La3ScO6 in R-3 by HSE => volume 16.4 Å³/atom
Pt5RhO8 in P-4m2, tetragonal by GGA-PBEsol => volume 12.3 Å³/atom